Crystal, Case, Method, Remark, Result
clean (110) surface of NiAl, "surface Ni atom (bonded to 6 Al and 4 Ni, and to Cl of the adsorbate; 0.2 Å below the adsorbate-free surface's top heavy atom; one of 2 alike) beside reacted Cl2 (split into 2 × Cl (on Al and Ni)), areal coverage of 1.08 per square nanometer", RPBE ΔSCF on r²SCAN+rVV10 geometries, "its lab check passed, but had no case like this; other products may be lower", "binding energy of the Ni 2p3/2 photoemission line (zero at the Fermi level, calibrated using one measured line) 852.48 eV; Ni 2p3/2 BE shift from the substrate signal -0.39 eV"
"bare, unpassivated NiSi(010) (space group No. 62, Pnma setting, b shortest)", "surface Ni atom (bonded to H and 4 Si; 0.2 Å above the adsorbate-free surface's top heavy atom) beside intact adsorbed SiHMe3, areal coverage of 0.89 per square nanometer", r²SCAN ΔSCF on r²SCAN+rVV10 geometries, "its lab check passed, but had no case like this; the thin slab distorts; the surface is metastable, as it has a lower form; its calibration, in a metal, may not carry over", "binding energy of the Ni 2p3/2 photoemission line (zero at the Fermi level, calibrated using one measured line) 853.08 eV"
gaseous bis(acetylacetonato)nickel (Ni(acac)2), "Ni atom (bonded to 4 O), isolated molecule", HSE06 ΔSCF on r²SCAN+rVV10 geometries, "its lab check passed, but lacked some of these elements; its calibration, in a metal, may not carry over; functionals disagree widely; less sure for a transition metal in a compound", Ni 2p3/2 core-electron binding energy (CEBE) relative to vacuum after calibration to a single measured line 861.08 eV